Calculated properties

With r²SCAN, we obtain for Lu2ZrO5 (Cmcm) a self-trapped electron level depth of 1.22 eV, an E_ST (electron) of 0.21 eV and an energy level below the CBM of an electron self-trapped on Zr of 1.22 eV. With SCAN, we obtain for BeThN2 (P21/m) a magnetization M of 0.0 μB per atom. With r²SCAN+rVV10, we obtain for Na5WSbSe8 (Fdd2) a calculated density of 4.22 g/cc, an energy relative to competing phases of 42 meV per atom and an energy of cohesion of 3.38 eV/atom. Calculations on a (01-11)-oriented surface of Dy2O2(O2) (P-3m1) with r²SCAN (remark: 4f levels left out) yield an ionization potential (IP) of 5.4 eV. Calculations on BaLa2O2 (001) (I4/mmm) with r²SCAN+rVV10 yield a surface energy σ of 0.5 J/m^2. Calculations on Pt2Sb3 (R-3) with r²SCAN yield a V/N of 23 A^3/atom. With HSE06, we obtain for RbTmHfSe4 (P-1) (remark: 4f levels left out) a theoretical smallest direct gap of 2.19 eV. Calculations on NaAgAl2Se4 (I-4) with r²SCAN+rVV10 yield a calculated density of 4.14 g/cc, an energy relative to competing phases of 15 meV per atom and an energy of cohesion of 3.77 eV/atom. With r²SCAN, we obtain for Be3GePN5 (100) (P-4) a surface energy σ of 3.0 J/m^2. With r²SCAN+rVV10, we obtain for La5Os2Si2Sb2O3Br (P4/nmm) a G-modulus of 35 GPa and an E-modulus of 92 GPa. Calculations on LiYMgTe3 (P6322) with r²SCAN+rVV10 yield a V/N of 28 A^3/atom. Calculations on CdBeTe2 (Pna21) with r²SCAN yield a G-modulus of 24 GPa and an E-modulus of 62 GPa.